Simulation summary

Compound & Space group & Case & Method & Remark & Result & expt. \\
\hline
AuAg14Bi & Amm2, orthorhombic & neutral O interstitial defect, vs. pure elements, 32 atoms/cell & r2SCAN+rVV10 & - & formation enthalpy -0.01 eV & - \\
(001)-oriented Ni5SnAs2 surface & Immm, orthorhombic & thickness t = 11.1 Å & r2SCAN & - & nearest-neighbor distance averaged over all atoms 2.366 Å; distance between the top and bottom atomic planes of the slab 10.16 Å; shortest nearest-neighbor distance 2.301 Å & - \\
(010)-oriented La3Ni4Si2 surface & C2/m, monoclinic & thickness t = 4.0 Å & HSE06 & - & DOS within ~0.2 eV of EF 0.444 states/eV per atom & - \\
MnPd3Al4 & P4/mmm, tetragonal & - & HSE12 & - & theoretical band gap Eg 0.00 eV & - \\
(110)-oriented Rh5Zn4Si surface & P4/mmm, tetragonal & thickness t = 4.2 Å & HSE06 & - & theoretical band gap Eg 0.00 eV & - \\
RuAg2Zn5 & Fmmm & - & r2SCAN & doubtful & DOS within ~0.4 eV of EF 0.347 states/eV per atom & - \\
ordered HgSn0.5Ge0.5As2 & I-4, tetragonal & neutral vacancy on the Ge sublattice, 32 atoms per supercell & HSE06 & - & theoretical HOMO-LUMO gap 0.050 eV & - \\
Y3O4Cl & Cmcm, orthorhombic & neutral vacancy on the Cl sublattice, 32 atoms per supercell & r2SCAN & - & net μ_spin per cell 1 Bohr magnetons; maximum spin magnetic moment on a single atom 0.018 Bohr magnetons & - \\
Hf4Nb2Al3C3 & C2/c, monoclinic & neutral interstitial Al, 24 atoms per supercell & OFR2 & - & DOS within ~0.4 eV of EF 0.346 states/eV per atom & - \\
(100)-oriented CaRuCuSi2 surface & I-4m2, tetragonal & thickness t = 11.9 Å & PBEsol & - & surface energy σ 1.60 J/m2 & - \\
Pd2AuBi4 & R-3m & - & r2SCAN+SOC & doubtful: it includes the strain energy of another functional's geometry & ΔHf -0.13 eV/atom & - \\
ordered Si0.5Ge0.5 & P1, triclinic & Si-site Bi (site 6 of 7), substitution level 1/14 & LDA & doubtful: it includes the strain energy of another functional's geometry & substitution energy E_sub 1.37 eV & - \\
Sc3C2 & R-3c, rhombohedral & Sc-site Lu, substitution level 1/18 & r2SCAN & - & substitution energy E_sub 0.24 eV & - \\
SiO2 & Pmma & neutral O vacancy (site 4 of 4), 36-atom cell & HSE06 & - & theoretical largest eigenvalue gap in the neighborhood of the Fermi level 6.743 eV; theoretical HOMO-LUMO gap 6.743 eV & undoped SiO2 (amorphous, fused silica): band gap 8.9 eV \\
(110)-oriented half-Heusler TiRhSb surface & - & thickness t = 8.6 Å & LDA & - & theoretical Eg^dir 0.187 eV & - \\
Ba2GaSn6 & Fm-3m & (110) surface, 10.8 Å film & HSE06 & doubtful: the cell's symmetry or starting geometry may have kept it from a lower structure & E_vac − EF 3.54 eV & - \\
(010)-oriented ordered MoSi1.5Ge0.5 surface & Amm2, orthorhombic & thickness t = 9.1 Å & PBEsol & - & DOS within ~0.2 eV of EF 0.476 states/eV per atom & - \\
(100)-oriented ordered RbCl0.8I0.2 surface & C2/m, monoclinic & thickness t = 13.7 Å & HSE06 & - & IP 5.14 eV & - \\
Mg5Pd4In4 & I4/m, tetragonal & - & vdW-DF2 & doubtful: it includes the strain energy of another functional's geometry & ΔHf -0.33 eV/atom & - \\
ordered Sb2AsTe0.5S1.5 & Cm, monoclinic & - & rev-vdW-DF2 & - & DOS within ~0.4 eV of EF 0.075 states/eV per atom; alloy formation enthalpy from the C2/m parent compounds Sb2AsS2 and Sb2AsTe2 6.353 meV/atom & - \\
Heusler MnCo2Si & - & - & PBEsol+DMFT & - & long-time d-shell moment in the paramagnet (maximum over sites) 3.273 Bohr magnetons; highest instantaneous on-site magnetic moment of the d electrons 3.478 Bohr magnetons & - \\
YTiAu6 & Pmm2 & neutral Y vacancy, 32-atom cell, from the pure elements & r2SCAN & - & formation enthalpy 3.93 eV & - \\
ordered Ba0.5Sr0.5RuO3 & Imm2, orthorhombic & - & OFR2 & - & DOS within ~0.4 eV of EF 0.428 states/eV per atom; DOS spin polarization near EF -27.16 %; maximum spin magnetic moment on a single atom 1.318 Bohr magnetons & - \\
TaW2MoS8 & P1, triclinic & neutral vacancy on the S sublattice (site 6 of 8), vs. pure elements, 24 atoms/cell & rVV10 & - & formation enthalpy 2.99 eV & - \\